Computed values

Task: estimate the DFT-r2SCAN result for a (110)-oriented TiFeCo surface [Imma, #74].
Answer: surface energy 2.60 J m⁻²

Q: What does DFT-r2SCAN give for BaSc₈As₄Se₆ [P2/m, #10]?
A: The B_0 is 65 GPa.

Task: estimate the r²SCAN+rVV10 result for Hg3Cd8RuTe8Se4 [Cm] (remark: the magnetic order is undecided).
Answer: max. atomic moment 2.45 Bohr magnetons and saturation magnetization 0.06 T

Task: estimate the DFT-r2SCAN result for NaMoO₃F [P2₁/m, #11].
Answer: crystallographic density D_x 3.83 g/cm^3, E_compound − E_competing phases -5 meV atom⁻¹ and cohesive energy of the solid 5.07 eV atom⁻¹

Task: estimate the DFT-r2SCAN result for Pt₈Ag [P-31m, #162].
Answer: crystallographic density D_x 19.94 g/cm^3, E_compound − E_competing phases 36 meV atom⁻¹, cohesive energy of the solid 5.35 eV atom⁻¹ and Fermi-level density of states 1.44 per eV per atom

Task: estimate the DFT-r2SCAN result for La₂MgTeSe₃ [Pnma, #62].
Answer: formation energy -1.90 eV atom⁻¹

Q: What does DFT-r2SCAN give for a (011)-oriented Bi₁₂RhTa₂TcO₂₈ surface [P1, #1]?
A: The surface energy is 0.51 J m⁻².

Task: estimate the DFT-HSE06 result for Ca₆La₅AuGa₁₈O₆S₃₆ [P1, #1].
Answer: calculated energy gap 1.78 eV

Task: estimate the r²SCAN+rVV10 result for Tl₃BiO₃ [P-1, #2].
Answer: calculated energy gap 1.45 eV

Q: What does the study of doping limits (r²SCAN, against HSE06's band edges) give for Al₂SiTe [I-42d, #122]?
A: The E_pin(p-type) − E_VBM is 0.48 eV and the n-type doping limit (E_CBM − E_F) is 0.04 eV.

Q: What does r²SCAN+rVV10 give for Nd₂Te₅ [Cmcm, #63]?
A: The crystallographic density D_x is 7.08 g/cm^3, the E_compound − E_competing phases is 1 meV atom⁻¹ and the Fermi-level density of states is 0.16 per eV per atom.

Q: What does DFT-r2SCAN give for ordered Rb₀.₅K₀.₅NbO₃ [P4/mmm, #123]?
A: The net magnetic moment μ is 0.00 μ_B/atom.

Q: What does r²SCAN+rVV10 give for a (01-18)-oriented ScSbSe₃ surface [R3m, #160]?
A: The surface energy is 0.49 J m⁻².

Q: What does DFT-r2SCAN give for PrPtGa2 [Cmcm]?
A: The volume per atom is 20.0 Å³ per atom.

Task: estimate the DFT-HSE06 result for PbMg2O4 [P4122].
Answer: formation energy -1.92 eV atom⁻¹

Task: estimate the BEEF-vdW, on RPBE's structures result for a (01-12)-oriented HfTi₂N₃ surface [P-3m1, #164] (slab: large).
Answer: E_ads(H) from BEEF-vdW -0.33 eV